Calculated properties

Crystal; Symmetry; Case; Theory; Remark; Result
AlAu2Ca2; -; film with its surfaces parallel to the (100) planes, approximately 15 Å thick, indexed in the ordered unit cell, with Hg on the outermost Au sites; r2SCAN; -; E_vac − E_F 2.80 eV
V3Ti5C2N2; Cm, #8; B substituting for C (B(C)) (next to 3 Ti and 3 V), substitution level 1/4; r²SCAN+D3(BJ); -; average DOS within approximately ±0.4 eV of the Fermi level 0.511 states/eV per atom
ordered Sr0.75Ca0.25Rh2; Cm, #8; neutral missing Rh atom (v(Rh)) (site 2 of 4), supercell of 36 atoms; r2SCAN; doubtful: the average over energy may be far from the value at the Fermi level itself, and can even change the other way; average DOS within approximately ±0.4 eV of the Fermi level 0.965 states/eV per atom
Co2BaSi2; I4/mmm, #139; Ni substituting for Si (Ni(Si)), substitution level 1/10; SOGGA; doubtful: this method may have relaxed the cell to another structure than the given one; substitutional energy 2.74 eV
Mo2WSe3Te3; Cm, #8; two-dimensional (2D) nanosheet, layer count 2; HSE06+D3; doubtful; electron affinity (EA) 3.35 eV
SnTi8; I4/mmm, #139; neutral Sn on the Ti site (Sn(Ti)) (next to 1 Sn and 11 Ti), supercell of 27 atoms; v2-sregTM; -; average DOS within approximately ±0.4 eV of the Fermi level 1.236 states/eV per atom
ZrRhSb; F-43m; Nb substituting for Zr, 1 in 8; r2SCAN; -; "calculated widest band gap in the vicinity of the Fermi level 1.317 eV; calculated electronic gap between occupied and empty levels 0.000 eV"
YLuO4; Cm, #8; (010) face, thickness t = 9.1 Å; HSE06; -; electron affinity (EA) 1.16 eV